{"formula": "BaCaSe2", "sg": "P4/mmm", "xc": "PET-OMAD-S (machine-learned potential)", "isotropic aggregate V_S [km/s]": 2.374, "Debye temperature derived from elastic moduli [K]": 250.2}
{"formula": "yttrium pentaphosphide", "sg": "P21/m", "case": "+0.8% [010] uniaxial strain", "xc": "r²SCAN", "frequency of the lowest Γ-point optical mode (negative values denote imaginary frequencies) [cm-1]": 103.6}
{"formula": "LiRhCa2N", "sg": "P4/mmm", "xc": "SG4", "frequency of the lowest Γ-point optical mode (negative values denote imaginary frequencies) [cm-1]": 67.94}
{"formula": "ordered PdIn0.5Al0.5", "sg": "P4/mmm", "xc": "LAK", "volume per atom [A^3/atom]": 16.8}
{"formula": "HfFeIrAl", "sg": "F-43m", "xc": "revTPSS", "volume per atom [A^3/atom]": 14.3}
{"formula": "CsRb2Au3Bi2", "sg": "R-3m", "xc": "LDA", "m_e* [mₑ]": 0.13}
{"formula": "ordered Zr0.5Ti0.5Au4", "sg": "P4/m", "xc": "LDA", "remark": "doubtful: it includes the strain energy of another functional's geometry", "enthalpy of mixing ΔH_mix from the I4/m end members TiAu4 and ZrAu4 [meV atom⁻¹]": 1.051}
{"formula": "Ta3B4", "sg": "Immm", "xc": "r²SCAN", "E_form [eV per atom]": -0.82}